When Al3Be8Tc in P3m1 is calculated with r²SCAN, the interband ε2 at 0.5 eV is 61, the interband ε2 at 0.75 eV is 45, the interband ε2 at 1 eV is 41, the interband ε2 at 1.25 eV is 38, the interband ε2 at 1.5 eV is 25 and the interband ε2 at 2 eV is 23.